Calculated properties

Task: estimate the DFT-r2SCAN result for O-segregated Cu(111)/wz-AlN(000-1) coincidence interface, N-terminated (most stable interstitial site that displaces no host atom, one solute atom per 0.72 nm², matched at 13:9 surface cells, rotated by 13.9°, AlN strained by -2.2% and -2.2%) (remark: not checked against measurements; an idealized interface, with no sites tried inside the AlN; the cell's two interfaces act on each other across the thin layer; a lower, rearranged form isn't counted).
Answer: segregation energy relative to an interstitial site in bulk Cu (negative = favorable segregation) -0.96 eV